First-principles data

AgCs2Cl3 (Pnma, No. 62) was studied in r2SCAN+rVV10, where its rms displacement of Cl along the a axis at 298 K equals 0.165 Å, its b-axis RMS displacement of Cl at 298 K equals 0.174 Å and its Cl c-axis RMS displacement at 298 K equals 0.169 Å. Within HSE06 + spin-orbit coupling, Bi2Co2NbSc (Pmn2_1, No. 31) is found to have an electrical conductivity per relaxation time σ/τ of the undoped material at 600 K of 0.00044 ×10¹⁸ per Ω m s and an electrical conductivity per relaxation time σ/τ of the undoped material at 900 K of 0.021 ×10¹⁸ per Ω m s.